Within r2SCAN meta-GGA, the (001) surface of RbSr3Cu11AuO16 in Imm2 is found to have a specific surface energy of 0.5 J/m².

The (001) surface plane of ThSiO4 in No. 88 was studied in r2SCAN meta-GGA, where its specific surface energy equals 1.1 J/m².

Within r2SCAN meta-GGA, the (10-10) surface plane of GeSi2N4 in No. 148 is found to have a specific surface energy of 2.0 J/m².

Within r2SCAN meta-GGA, the (010) surface plane of NaTa2Si4N8 in No. 58 is found to have a specific surface energy of 0.4 J/m².

The (001) surface plane of KPtGa4Ge2 in No. 25 was studied in r2SCAN+rVV10, where its specific surface energy equals 0.8 J/m².

The (110) surface of CdZnAs4 in P21/c was studied in r2SCAN meta-GGA, where its specific surface energy equals 0.4 J/m².

Within r2SCAN meta-GGA, the (11-26) surface of BeSnO3 in R-3c is found to have a specific surface energy of 1.6 J/m².

Within r2SCAN+rVV10, the (211) surface plane of CsAlTe2 in No. 122 is found to have a specific surface energy of 0.4 J/m².

Within r2SCAN meta-GGA, the (110) surface plane of Ca5MgWO6F6 in No. 1 (remark: perhaps lowered by a distortion) is found to have a specific surface energy of 0.7 J/m².

The (321) surface plane of RhPt6Ge in No. 107 was studied in r2SCAN meta-GGA, where its specific surface energy equals 1.7 J/m².

Within r2SCAN+rVV10, the (010) surface of Cs2SnWN4 in Imm2 is found to have a specific surface energy of 0.2 J/m².

Within r2SCAN+rVV10, the (11-26) surface plane of Be4ON2 in No. 160 is found to have a specific surface energy of 2.3 J/m².

Within r2SCAN+rVV10, the (011) surface plane of Er2RhSi3 in No. 70 is found to have a specific surface energy of 1.5 J/m².

Within r2SCAN meta-GGA, the (111) surface plane of SrTa2O6 in No. 83 is found to have a specific surface energy of 1.3 J/m².

The (21-30) surface plane of NbAs in No. 187 was studied in r2SCAN meta-GGA, where its specific surface energy equals 2.1 J/m².

The (001) surface plane of BaZr4N6 in No. 11 was studied in r2SCAN meta-GGA, where its specific surface energy equals 0.8 J/m².

Within r2SCAN meta-GGA, the (210) surface plane of Ti5N4 in No. 2 is found to have a specific surface energy of 1.6 J/m².

The (100) surface of Hf6Ni16Ge7 in Fm-3m (no spin) was studied in r2SCAN meta-GGA, where its specific surface energy equals 2.3 J/m².

Within r2SCAN+rVV10, the (331) surface of Na6O(SO4)2 in Fm-3m is found to have a specific surface energy of 0.5 J/m².

The (111) surface plane of Ni6B5 in No. 15 (spin-paired calculation) was studied in r2SCAN meta-GGA, where its specific surface energy equals 2.1 J/m².

Within r2SCAN meta-GGA, the (100) surface of Nb3N in Pnma is found to have a specific surface energy of 2.4 J/m².

Within r2SCAN meta-GGA, the (211) surface plane of Ba2Ta2O7 in No. 227 is found to have a specific surface energy of 0.6 J/m².

The (130) surface of Mg6RhSn10SbO30 in Cm was studied in r2SCAN meta-GGA, where its specific surface energy equals 0.9 J/m².

Within r2SCAN meta-GGA, the (101) surface plane of Mg8PtCd7Sn16P32 in No. 81 is found to have a specific surface energy of 0.8 J/m².